PtRh6Sn (space group C2/m); DFT (r2SCAN); shortest Rh–Rh distance: 2.70 Å; shortest Rh–Pt bond length: 2.71 Å; shortest Rh–Sn bond length: 2.74 Å
Al8B4O18 (space group C2/m); DFT (r2SCAN); shortest B–O bond length: 1.36 Å; shortest Al–O bond length: 1.72 Å
B2Ir5MnZn2 (space group P4/mbm); DFT (r2SCAN); shortest Ir–B bond length: 2.14 Å; shortest Mn–Ir bond length: 2.56 Å; shortest Zn–B bond length: 2.62 Å
I2Zr (space group Pmn21); r²SCAN+rVV10; shortest Zr–I bond length: 2.90 Å